When the Si2H6 adsorption complex on clean Cu(111) (coverage 1.14 per nm², reacted: split into 2 × SiH3 (on Cu), 1 Si-Si bond opened) is calculated with r2SCAN+rVV10 (remark: this method missed its lab check; other products may be lower), the reactive adsorption energy from the gas (negative if exothermic) is -1.69 eV.
When SiMe3Cl adsorbed on bare NiSi(010), in the setting Pnma, whose b is the shortest axis (coverage 0.89 per nm², reacted: split into SiC3H9 (on Si) and Cl (on Si), 1 Si-Cl bond opened) is calculated with vdW-DF2 (remark: not checked against measurements; the thin slab distorts; the surface is metastable, as it has a lower form; other products may be lower), the reactive adsorption energy from the gas (negative if exothermic) is -1.01 eV.
We ran HSE06-D3//r2SCAN+rVV10 on tBuCOOH adsorbed on hydroxylated monoclinic HfO2(-111), with 2.3 terminal OH and 2.3 bridging OH per nm² (coverage 0.76 per nm², reacted: split into C5H9O2 (on Hf) and H (on O), 1 O-H bond opened) (remark: not checked against measurements; other products may be lower) and found that its reactive adsorption energy from the gas (negative if exothermic) is -2.64 eV.
We ran ωB97M-V//r2SCAN+rVV10 on H2O2 on 4H-SiC(0001) terminated by one H atom per surface Si atom (coverage 1.02 per nm², reacted: split into OH (with H from the surface, on Si) and OH2 (unbound), 1 O-O and 1 O-H bonds opened and 1 O-H bond formed) (remark: not checked against measurements; other products may be lower) and found that its reactive adsorption energy from the gas (negative if exothermic) is -5.01 eV.
We ran RPBE-D3//r2SCAN+rVV10 on HBr adsorbed on bare GaN(10-10) (coverage 1.01 per nm², reacted: split into Br (on Ga) and H (on N), 1 Br-H bond opened) (remark: not checked against measurements; other products may be lower) and found that its reactive adsorption energy from the gas (negative if exothermic) is -3.05 eV.
We ran HSE06-D3//r2SCAN+rVV10 on WCl5 adsorbed on bare monoclinic ZrO2(-111) (coverage 0.75 per nm², reacted: split into WCl4 (on O and Zr) and Cl (on Zr), 1 W-Cl bond opened) (remark: not checked against measurements; other products may be lower) and found that its reactive adsorption energy from the gas (negative if exothermic) is -4.28 eV.
We ran HSE06-D3//r2SCAN+rVV10 on HfBr4/Si(100)-(2×1)-Cl (one Cl bonded to each dimer atom) (coverage 0.85 per nm², reacted: split into HfClBr3 (with Cl from the surface, unbound) and Br (on Si), 1 Br-Hf bond opened) (remark: not checked against measurements; other products may be lower) and found that its reactive adsorption energy from the gas (negative if exothermic) is -0.61 eV.
We ran RPBE-D3//r2SCAN+rVV10 on the SiHCl3/amorphous InGaZnO4 adsorption system with a bare substrate (coverage 0.86 per nm², reacted: split into SiHCl2 (on O and Zn) and Cl (on Ga), 1 Si-Cl bond opened) (remark: not checked against measurements; one small patch, and a learned potential made the glass; other products may be lower) and found that its reactive adsorption energy from the gas (negative if exothermic) is -2.58 eV.
When trisilylamine adsorbed on bare CoSi2(111), ending in a Si-Co-Si trilayer (coverage 0.91 per nm², reacted: split into Si3NH7 (on Co and Si), H (on Co) and H (on Co and Si), 2 Si-H bonds opened) is calculated with r2SCAN+rVV10 (remark: not checked against measurements; other products may be lower), the reactive adsorption energy from the gas (negative if exothermic) is -3.82 eV.
When Hf(OiPr)4 adsorbed on amorphous SiO2 with 4.1 Si-CH3 per nm² (coverage 0.34 per nm², reacted: split into HfC9H21O3 (on O) and C3H7O (on Si), 1 Hf-O bond opened) is calculated with RPBE-D3//r2SCAN+rVV10 (remark: not checked against measurements; one small patch, and a learned potential made the glass; counts from the monomer, though the vapour can be largely dimers; other products may be lower), the reactive adsorption energy from the gas (negative if exothermic) is -1.57 eV.
When MeCHO adsorbed on Ru(0001), with a full layer of H in fcc hollows (coverage 0.99 per nm², reacted: C2H5O (with H from the surface, on Ru)) is calculated with vdW-DF2 (remark: not checked against measurements; other products may be lower), the reactive adsorption energy from the gas (negative if exothermic) is -0.80 eV.
When HCl adsorbed on the clean β-Si3N4(10-10) surface (coverage 0.76 per nm², reacted: split into Cl (on Si) and H (on N), 1 Cl-H bond opened) is calculated with HSE06-D3//r2SCAN+rVV10 (remark: not checked against measurements; other products may be lower), the reactive adsorption energy from the gas (negative if exothermic) is -4.28 eV.
When HfCl4 adsorbed on Ge(100)-(2×1), with one OH and one H on each dimer, and every OH on the same side of the row (coverage 0.78 per nm², reacted: split into HfOHCl3 (with OH from the surface, on O) and Cl (on Ge), 1 Hf-Cl bond opened) is calculated with rev-vdW-DF2//r2SCAN+rVV10 (remark: not checked against measurements; other products may be lower), the reactive adsorption energy from the gas (negative if exothermic) is -1.55 eV.
When H2 adsorbed on the clean β-Ga2O3(010) surface (coverage 0.73 per nm², reacted: split into H (on Ga) and H (on O), 1 H-H bond opened) is calculated with RPBE-D3//r2SCAN+rVV10 (remark: the surface is metastable, as it has a lower form; other products may be lower), the reactive adsorption energy from the gas (negative if exothermic) is -0.83 eV.
We ran HSE06-D3//r2SCAN+rVV10 on SiH(NMe2)3 adsorbed on hydroxylated anatase TiO2(001), with 4.7 terminal OH per nm² (coverage 0.78 per nm², reacted: its Si on 1 O, rearranged, and in the adsorbate 1 Si-H bond opened and 1 N-H bond formed, and in the surface 1 O-H bond opened and 1 O-H bond formed) (remark: not checked against measurements; electrons probably enter the slab's conduction band, so it's sensitive to the cell and method; the real surface's reconstruction is left out; other products may be lower) and found that its reactive adsorption energy from the gas (negative if exothermic) is -1.02 eV.
When HBr on hydroxylated wz-ZnO(0001) with 5.6 nm⁻² bridging OH (coverage 0.92 per nm², reacted: split into Br (on Zn) and H (on O), 1 Br-H bond opened) is calculated with HSE06-D3//r2SCAN+rVV10 (remark: not checked against measurements; the slab has an unscreened polarization field; other products may be lower), the reactive adsorption energy from the gas (negative if exothermic) is -2.80 eV.
We ran r2SCAN+rVV10 on Sn(NMe2)4 adsorbed on bare RuAl(110) (coverage 1.00 per nm², reacted: split into SnC6H18N3 (on Al and Ru) and C2H6N (on Al and Ru), 1 Sn-N bond opened) (remark: this method missed its lab check; other products may be lower) and found that its reactive adsorption energy from the gas (negative if exothermic) is -4.27 eV.
We ran rev-vdW-DF2 on CO2 adsorbed on bare Ti-terminated TiN(111) (coverage 1.08 per nm², reacted: split into CO (on Ti) and O (on Ti), 1 C-O bond opened) (remark: the same calculation in r2SCAN+rVV10 missed its lab check; other products may be lower) and found that its reactive adsorption energy from the gas (negative if exothermic) is -5.66 eV.
When the O3 adsorption complex on clean Pd(111) (coverage 0.95 per nm², reacted: split into O2 (on Pd) and O (on Pd), 1 O-O bond opened) is calculated with rev-vdW-DF2 (remark: the same calculation in r2SCAN+rVV10 missed its lab check; other products may be lower), the reactive adsorption energy from the gas (negative if exothermic) is -3.68 eV.
We ran vdW-DF2 on MeSO3H adsorbed on bare Co(0001) (coverage 1.19 per nm², reacted: split into CH3SO2 (on Co) and OH (on Co), 1 S-O bond opened) (remark: the same calculation in r2SCAN+rVV10 missed its lab check; other products may be lower) and found that its reactive adsorption energy from the gas (negative if exothermic) is -1.92 eV.
We ran HSE06-D3//r2SCAN+rVV10 on B2H6 adsorbed on the clean MgO(100) surface (coverage 0.71 per nm², reacted: 1 of its B on 2 Mg and 1 O, rearranged, and in the adsorbate 1 B-H bond opened) (remark: not checked against measurements; other products may be lower) and found that its reactive adsorption energy from the gas (negative if exothermic) is -1.43 eV.
We ran rev-vdW-DF2//r2SCAN+rVV10 on CO on clean α-MoO3(010) (coverage 0.77 per nm², reacted: CO2 (with O from the surface, unbound)) (remark: other products may be lower) and found that its reactive adsorption energy from the gas (negative if exothermic) is -0.29 eV.
When O3 adsorbed on bare NiAl(110) (coverage 1.08 per nm², reacted: split into 3 × O (on Al and Ni), 2 O-O bonds opened) is calculated with vdW-DF2 (remark: the same calculation in r2SCAN+rVV10 missed its lab check; other products may be lower), the reactive adsorption energy from the gas (negative if exothermic) is -12.01 eV.
We ran RPBE-D3//r2SCAN+rVV10 on Sn(NMe2)4 adsorbed on Si0.5Ge0.5(100)-(2×1), with one H on each dimer atom (coverage 0.82 per nm², reacted: split into SnC6H18N3 (on Ge) and C2H6N (on Si), 1 Sn-N bond opened) (remark: not checked against measurements; one random arrangement of the alloy; other products may be lower) and found that its reactive adsorption energy from the gas (negative if exothermic) is -1.32 eV.
When HfCl4 adsorbed on zinc-blende ZnS(110), with one H2S for each top Zn, a third of them split into SH and H (coverage 0.82 per nm², reacted: HfSH2Cl4 (with H2S from the surface, on S and Zn)) is calculated with RPBE-D3//r2SCAN+rVV10 (remark: not checked against measurements; other products may be lower), the reactive adsorption energy from the gas (negative if exothermic) is -0.87 eV.
When MoOCl4 adsorbed on bare θ-TaN(0001), ending in Ta (coverage 1.12 per nm², reacted: split into MoCl2 (on Ta), O (on Ta) and 2 × Cl (on Ta), 1 Mo-O and 2 Mo-Cl bonds opened) is calculated with r2SCAN+rVV10 (remark: this method missed its lab check; the surface is metastable, as it has a lower form), the reactive adsorption energy from the gas (negative if exothermic) is -11.37 eV.
When 1,2,4-triazole adsorbed on W(110), with half a layer of O in threefold hollows (2×1) (coverage 0.88 per nm², reacted: split into C2H2N3 (on W) and H (on W), 1 C-H bond opened) is calculated with vdW-DF2 (remark: not checked against measurements; other products may be lower), the reactive adsorption energy from the gas (negative if exothermic) is -1.14 eV.
When MoF6 on clean α-Al2O3(0001) (coverage 0.73 per nm², reacted: split into MoF4 (on Al and O) and 2 × F (on Al), 2 Mo-F bonds opened) is calculated with ωB97M-V//r2SCAN+rVV10 (remark: not checked against measurements; other products may be lower), the reactive adsorption energy from the gas (negative if exothermic) is -3.94 eV.
When F2 adsorbed on hydroxylated rutile SnO2(110), with 4.7 terminal OH and 4.7 bridging OH per nm² (coverage 0.78 per nm², reacted: split into OHF (with OH from the surface, unbound) and F (on Sn), 1 F-F bond opened) is calculated with r2SCAN+rVV10 (remark: not checked against measurements; depends on the slab's thickness; other products may be lower), the reactive adsorption energy from the gas (negative if exothermic) is -2.11 eV.
When the H2O2 adsorption complex on clean Ti(0001) (coverage 0.84 per nm², reacted: split into 2 × OH (on Ti), 1 O-O bond opened) is calculated with RPBE (remark: the same calculation in r2SCAN+rVV10 missed its lab check; the slab's magnetism is unchecked), the reactive adsorption energy from the gas (negative if exothermic) is -7.85 eV.
We ran RPBE-D3//r2SCAN+rVV10 on adsorbed SiCl4 on hydroxylated hexagonal-phase La2O3(0001) with a hydroxyl density of 10.0 OH nm⁻² (coverage 0.83 per nm², reacted: split into SiCl3 (on O) and Cl (on La), 1 Si-Cl bond opened) (remark: not checked against measurements; one of several forms of this termination; the surface is metastable, as it has a lower form; other products may be lower) and found that its reactive adsorption energy from the gas (negative if exothermic) is -2.74 eV.
We ran rev-vdW-DF2//r2SCAN+rVV10 on ZnEt2 adsorbed on bare Cu2O(111) (coverage 0.81 per nm², reacted: split into ZnC2H5 (on Cu and O) and C2H5O (with O from the surface, unbound), 1 Zn-C bond opened) (remark: not checked against measurements; other products may be lower) and found that its reactive adsorption energy from the gas (negative if exothermic) is -2.24 eV.